First-principles data

ring ligand loss from adsorbed Ru(cyclo[CCHCHCHCHCH]) to give Ru* and cyclo[CCHCHCHCHCH]* on the Al termination of RuAl(100) | rev-vdW-DF2 (remark: this method missed its lab check; only an estimate, as no saddle converged) | forward activation barrier from the adsorbed reactant: 0.93 eV
the reaction CH3N(CH2)CH2CH2N(CH3)CH3* → CH3N(CH3)CH2CH2NCH3* + CH2* on Si-terminated CoSi2(111) | optB88-vdW//rev-vdW-DF2 (remark: the same calculation in rev-vdW-DF2 missed its lab check) | forward activation barrier from the adsorbed reactant: 0.54 eV
surface reaction Al(acac)(ads) → Al(ads) + acac(ads) on Ru(10$\bar{1}$1), acac: acetylacetonate | optB88-vdW//rev-vdW-DF2 (remark: the same calculation in rev-vdW-DF2 missed its lab check; the barrier may be too low, as DFT didn't follow the whole path) | forward activation barrier from the adsorbed reactant: 1.45 eV
scission of surface-bound Ir(C$_{2}$H$_{5}$)F$_{5}$ into surface-bound IrF$_{5}$ and C$_{2}$H$_{5}$ on Ir(111) | optB88-vdW//rev-vdW-DF2 (remark: the same calculation in rev-vdW-DF2 missed its lab check; only an estimate, as no saddle converged) | forward activation barrier from the adsorbed reactant: 1.55 eV